DFT results

Q: What does r2SCAN+U fit to orders give for tetragonal V3O4 in I41md, No. 109 (transition: Néel)?
A: The mean-field Néel temperature by the fit to orders is 596 K and the Curie-Weiss temperature by the fit to orders is -164 K.

Task: estimate the r2SCAN fit to orders result for orthorhombic K2Ba3Nb2Re2O13 in Cmcm, No. 63 (transition: Néel).
Answer: mean-field Néel temperature by the fit to orders 457 K, Curie-Weiss temperature by the fit to orders -1173 K, magnon bandwidth by the fit to orders 154 meV and magnon speed by the fit to orders 93.7 km/s